| Formula | Symmetry | Theory | Remark | Energy relative to the I-4 order with 100% unlike pairs [meV/atom] |
|---|---|---|---|---|
| KGaGeO4 | C2, No. 5 | vdW-DF2 | doubtful: it includes the strain energy of another functional's geometry | 24.37 |
| AgAlGeO4 | C2, No. 5 | SCAN | doubtful: it includes the strain energy of another functional's geometry | 20.10 |